HSE06 hybrid DFT gives a pair made of magnesium substituting for aluminum and the aluminum vacancy in aluminum nitride (AlN) (charge -1, spin 3/2, about Cs symmetry, nucleus: Al with 4 N at 1.86 to 1.89 Å, 5.01 Å from the atom with the most spin, mean of 2 alike) a quadrupole coupling eQVzz/h of ²⁷Al of -2.79 MHz, a field-gradient asymmetry η of 0.81, a net spin on the atom (in its Voronoi cell) of -0.001 electrons, a net s spin on the atom (in its PAW sphere) of -0.003 electrons, a net p spin on the atom (in its PAW sphere) of -0.005 electrons and a net d spin on the atom (in its PAW sphere) of 0.004 electrons.
DD-PBE0 on HSE06 geometries predicts that a pair made of germanium substituting for aluminum and nitrogen substituting for oxygen in α-aluminum oxide (charge +1, spin 1/2, about C1 symmetry, nucleus: Al with 5 O at 1.86 to 1.98 Å and 1 N at 1.92 Å, 1.92 Å from the atom with the most spin) has a quadrupole coupling eQVzz/h of ²⁷Al of -3.92 MHz and a net spin on the atom (in its Voronoi cell) of -0.001 electrons.